First-principles data

Compound; Symmetry; Functional; Remark; Enthalpy of mixing ΔH_mix from the C2/c end members SiO2 and GeO2 [meV per atom]
Si2GeO6; Cc; LDA; doubtful: it includes the strain energy of another functional's geometry; 12.59